According to PBE, Ni substituting for Cr in NbCrP (Pnma) (1 in 8) has a N(E) within ~0.4 eV of E$_{F}$ of 0.759 states/eV per atom, a degree of spin polarisation around E$_{F}$ of 9.41 %, a total spin moment per cell of 8.29 Bohr magnetons and a maximum site-projected spin moment of 1.128 Bohr magnetons. At the LDA level, the point defect Mo$_{\mathrm{V}}$ in SbVSe$_{4}$ (P$\bar{6}$m2, #187) (1/4 substitution) shows a N(E) within ~0.4 eV of E$_{F}$ of 0.613 states/eV per atom, a degree of spin polarisation around E$_{F}$ of -1.98 %, a total spin moment per cell of 0.401 Bohr magnetons and a maximum site-projected spin moment of 0.130 Bohr magnetons. At the PBE+D3(BJ) level, monoclinic Hf1 S2 Sn1 Te2 (P2/m, #10) shows an atomic volume of 26.9 Å3/atom. At the MACE-MPA-0 (machine-learned potential) level, the (101) ThCr2Si2-type LaCo$_{2}$P$_{2}$ surface (slab thickness = 7.1 Å) shows a surface energy of 1.32 J m⁻². According to LDA, the point defect V$_{\mathrm{C}}$ (q = 0) (site 5 of 5) in Al$_{4}$HfZrC$_{5}$ (R3m, #160) (33-atom supercell, elemental reference states) has a formation energy of 0.29 eV. According to r²SCAN+D3(BJ), a neutral Ga vacancy (site 1 of 8) in Ga4Se3S (P3m1) (48-atom cell) has an average outward displacement of the defect's nearest neighbors of -0.652 angstrom and a largest displacement of a host atom of 2.221 angstrom. As measured, SiC (phase not stated) has a mean surface energy of 2.8 J/m² (ceramic). At the PBE level, the (11$\bar{2}$0) SiC surface (P3m1, #156) (slab thickness = 6.2 Å) shows a surface energy of 2.50 J m⁻². According to r2SCAN, SnGe$_{2}$SiO$_{8}$ (Pm, #6) has a G$_{Hill}$ of 143.3 GPa, a polycrystalline Young's modulus (Hill) of 361.9 GPa, a Poisson's ratio from the Hill-averaged bulk and shear moduli of 0.263, a polycrystalline P-wave velocity of 8.563 km s⁻¹, a polycrystalline transverse sound velocity of 4.858 km s⁻¹ and a Debye temperature Θ$_{D}$ from the average sound velocity of 757.4 K. At the HSE06@PBE level, the (110) zircon-type YAsO$_{4}$ surface (I4$_{1}$/amd, #141) (slab thickness = 7.5 Å) shows a theoretical E$_{g}$ of 5.49 eV. At the HSE03 level, an atomically thin sheet of Al$_{2}$TeSe (R3m, #160) (1L) shows a theoretical E$_{g}$ of 2.05 eV. At the WC level, a (010)-cut slab of FeSb$_{2}$ (~13 Å thick, outermost Sb replaced by As) shows an E$_{vac}$ − E$_{F}$ of 4.51 eV. According to PET-OMat-S (machine-learned potential), the (11$\bar{2}$0) LuF$_{3}$ surface (P$\bar{3}$m1, #164) (slab thickness = 5.8 Å) has a surface energy of 0.49 J m⁻². At the LDA level, the (001) surface of RhSn (P213) (10.2 Å film) shows a surface energy of 1.30 J m⁻². At the PBE level, MgCdZn$_{6}$O$_{8}$ (Cm, #8) shows a hole eff. mass (directional harmonic avg.) of 0.488 m_e. At the PBEsol level, the point defect Te$_{\mathrm{Bi}}$ in Li$_{6}$SbBi (R$\bar{3}$m, #166) (-0.5% biaxial strain in the (0001) plane (cubic {111}), 1 in 4 substituted) (remark: doubtful: the moment doesn't fit the electron count, so bands are partly filled on this k-mesh) shows a total spin moment per cell of 0.765 Bohr magnetons and a maximum site-projected spin moment of 0.015 Bohr magnetons. At the PBE+D3(BJ) level, HfTiCl$_{8}$ (P2, #3) shows a mean Cl NN distance of 2.339 angstrom. In experiments on In (phase not stated), the mean surface energy is 0.674 J/m² (high temperature, printed temperature unit doubtful). According to LDA, the (110) bcc In surface (slab thickness = 8.1 Å) has a surface energy of 0.44 J m⁻². At the PBEsol level, the (110) Ta$_{2}$RuCo surface (P4/mmm, #123) (slab thickness = 8.5 Å) shows a N(E) within ~0.2 eV of E$_{F}$ of 0.929 states/eV per atom. At the HSE06 level, the point defect Au$_{\mathrm{Al}}$ in delafossite CuAlO$_{2}$ (R$\bar{3}$m, #166) (1/7 substitution) shows a theoretical E$_{gap}$ (HOMO-LUMO) of 1.715 eV, a total spin moment per cell of 2 Bohr magnetons and a maximum site-projected spin moment of 0.854 Bohr magnetons. At the PBEsol level, WSiC2 (R3m) shows a lattice parameter a of 3.089 angstrom, a length of lattice vector c of 16.74 angstrom, a density of 8.494 g/cc, a mean nearest-neighbour (NN) spacing of 1.928 angstrom and a smallest interatomic separation of 1.869 angstrom. At the PBEsol level, the (010) ZrTiSi$_{2}$ surface (P2$_{1}$/m, #11) (slab thickness = 5.5 Å) shows a N(E) within ~0.2 eV of E$_{F}$ of 0.547 states/eV per atom. According to LDA, Sn3C2Ge (P3m1) has a N(E) within ~0.2 eV of E$_{F}$ of 0.239 states/eV per atom. At the PBEsol level, a neutral Zn vacancy in MgZnSn2O6 (R3) (40-atom cell) shows an average outward displacement of the defect's nearest neighbors of 0.150 angstrom and a largest displacement of a host atom of 0.162 angstrom. At the GFN1-xTB (tight binding) level, WMo3S8 (Imm2) (remark: doubtful: it relaxed to a cell whose proportions differ from the given one's by over 8%) shows a theoretical largest E$_{g}$ near the Fermi energy of 1.030 eV and a theoretical E$_{gap}$ (HOMO-LUMO) of 1.030 eV. At the PBE level, Al$_{4}$P$_{3}$As (Amm2, #38) shows an atomic volume of 21.6 Å3/atom. At the vdW-DF level, the (111) vacancy-ordered double perovskite Rb$_{2}$PdCl$_{6}$ surface (slab thickness = 5.7 Å) (remark: doubtful: it includes the strain energy of another functional's geometry) shows a surface energy of 0.22 J m⁻². At the r2SCAN level, Ir$_{3}$Te$_{4}$Se$_{4}$ (P$\bar{1}$, #2) shows a N(E) within ~0.4 eV of E$_{F}$ of 0.315 states/eV per atom. At the rev-vdW-DF2 level, Ge$_{4}$Se$_{3}$S (R3m, #160) shows an atomic volume of 23.3 Å3/atom. According to LDA, the (100) TaNbN$_{2}$ surface (Imm2, #44) (slab thickness = 10.1 Å) has an E$_{vac}$ − E$_{F}$ of 4.75 eV. At the PBEsol level, the point defect Mn$_{\mathrm{i}}$ (q = 0) in Mn$_{2}$Co$_{21}$B$_{6}$ (Fm$\bar{3}$m, #225) (periodic cell with 29 atoms) shows a N(E) within ~0.4 eV of E$_{F}$ of 1.033 states/eV per atom, a degree of spin polarisation around E$_{F}$ of -30.92 % and a maximum site-projected spin moment of 2.402 Bohr magnetons. According to PBEsol, the (11$\bar{2}$0) GaAlNP surface (P3m1, #156) (slab thickness = 5.2 Å) has a surface energy of 0.77 J m⁻². In experiments on the (110) surface of TiC (Fm-3m), the work function is 3.7 eV ((110) face). According to PBE, the (110) rock-salt TiC surface (slab thickness = 9.2 Å) has an E$_{vac}$ − E$_{F}$ of 3.76 eV.